Simulation summary

* CrScO₄ (space group I4₁/amd, no. 141): DFT (LDA) (remark: doubtful: it includes the strain energy of another functional's geometry) E_form -2.8 eV per atom